With r²SCAN, we obtain for Ag3Pd3InSb (Imm2, no. 44) a calculated energy band gap of 0.00 eV.
Calculations on MgMo4Ir5 (P4/mmm, no. 123) with SevenNet-l3i5 (machine-learned potential) yield a mean atomic volume of 15.3 A^3/atom.
With PBEsol, we obtain for K substituting for Cs in CsAgAu2Se2 (C2/m) (1 in 6) a calculated largest gap near E_F of 1.261 eV and a calculated highest occupied to lowest unoccupied eigenvalue gap of 1.261 eV.
Calculations on Ca at the La position (Ca_La) in LiLa2FeO6 (R-3, no. 148) (1 in 8) with optB88-vdW+U (remark: not the ground state) yield a total magnetization of the cell of 12.92 μ_B and a maximum local spin moment of 2.780 μ_B.
With r²SCAN, we obtain for a neutral Nb vacancy (site 4 of 4) in TiNb4TaC6 (P1) (36-atom cell, from the pure elements) an E_f of 4.88 eV.
With r²SCAN, we obtain for K2NaLiPbO4 (Cm, no. 8) (remark: doubtful: the cell and its end members may not have kept one structure) an enthalpy of mixing ΔH_mix from the C2/m end members K2Li2PbO4 and K2Na2PbO4 of 55.71 meV atom⁻¹.
Calculations on a neutral Se antisite on the Li site (Se_Li) (site 1 of 2) in Li2TlAlSe4 (I-4, no. 82) (40-atom cell) with r²SCAN yield a calculated largest gap near E_F of 0.578 eV and a calculated highest occupied to lowest unoccupied eigenvalue gap of 0.000 eV.
With r2SCAN+SOC, we obtain for the (100) face of CaZnGa3 (I4mm, no. 107) (4.1 Å film) a calculated energy band gap of 0.00 eV.
With PBEsol, we obtain for Sc4RuCu (P4/mmm, no. 123) a calculated energy band gap of 0.00 eV.
Calculations on a neutral Ti antisite on the Sr site (Ti_Sr) in Sr2ZrTiO6 (I4/m, no. 87) (30-atom cell) with r²SCAN yield a mean radial shift ⟨Δr⟩ of the defect's first neighbours (negative if inward) of -0.060 Å and a greatest distance moved by any host atom of 0.753 Å.
With r2SCAN+D3(BJ)-ATM, we obtain for Sb substituting for S in Rb2Cu2STe (Amm2) (1 in 6) a substitutional energy of 2.57 eV.
Calculations on the (010) face of IrCo5 (Cm, no. 8) (5.1 Å film) with HSE06 yield a net magnetic moment μ of 1.82 μB/atom.